First-principles data

1. orthorhombic ZrSnSe$_{4}$ (zirconium tin selenide) (Cmmm, No. 65), P = 6 GPa: r2SCAN density of states within about 0.2 eV of the Fermi level 0.121 states/eV per atom